Calculated properties

Sn(SeO4)2 in P-3 by r2SCAN meta-GGA -> magnetic moment 0.0 μB/atom
Pd4InAs in Pmc21 by r2SCAN meta-GGA -> magnetic moment 0.0 μB/atom
GeSb4S7 in P-3m1 by HSE06+D3 -> magnetic moment 0.0 μB/atom
filled skutterudite LaRu4As12 in Im-3 by r2SCAN meta-GGA -> magnetic moment 0.0 μB/atom